According to r²SCAN, SnHg2Mg3Se6 (space group C2) has a density of 6.455 g/cm³, a mean distance to the nearest neighbour of 2.751 Å, a lattice constant a of 6.914 Å, a lattice constant b of 12.15 Å, a lattice constant c of 6.887 Å and a β of the conventional cell of 108.5 °.